First-principles data

## amorphous InGaZnO4 with a low mass density of 5.53 g cm⁻³, Zn atom (bonded to 4 O; 3.48 Å from the defect) at an O vacancy holding two H (charge 0; as two H on metals; the missing O was bonded to 2 In, 1 Ga and 1 Zn; nearest metals Ga at 1.7 Å, Zn at 2.1 Å, In at 2.5 Å, In at 2.8 Å and Ga at 2.9 Å)
r²SCAN results
remark: not checked against measurements; a learned potential made the glass; with the core hole its sign may differ
initial-state Zn 1s binding-energy shift (relative to its element's mean in the defect-free film): -0.06 eV
initial-state Zn 1s binding-energy shift (relative to the same atom without the defect): -0.04 eV